DFT results

Task: estimate the r2SCAN molecular dynamics result for one impact of a neutral 50 eV Ar atom on β-Si3N4(0001) with surface densities of 6.0 nm⁻² for NH2 and 6.0 nm⁻² for NH (incident along the normal, on a line that passes 1.55 Å from H 0.1 Å above the top and 0.40 Å from H 0.8 Å below the top, slab at 0 K) (remark: not checked against measurements; a longer run might end differently; one trajectory, not a mean).
Answer: number of the slab's bonds left broken 0.00

Task: estimate the r2SCAN molecular dynamics result for one impact of a neutral 25 eV Ar atom on Si(111) fully capped with H on top Si sites, 7.8 nm⁻² of which have been exchanged for F (0° incidence (along the normal), aimed 0.1 Å from the top Si atom, passing an F 1.6 Å above the top at 0.10 Å and an Si at the top at 0.10 Å, slab temperature 0 K) (remark: not checked against measurements; one trajectory, not a mean).
Answer: number of the slab's bonds left broken (between the atoms that remain, after relaxing) 5 and number of new bonds in the slab (between the atoms that remain, after relaxing) 8

Task: estimate the r2SCAN molecular dynamics result for one impact of a neutral 25 eV H atom on reconstructed a-Al2O3 surface with F (straight down the normal, aimed 1.32 Å off the F atom sitting 0.7 Å above the top and 1.45 Å off the Al atom sitting 0.5 Å below the top, slab at 0 K) (remark: not checked against measurements; one trajectory, not a mean; a learned potential made the glass).
Answer: number of the slab's bonds left broken 0.00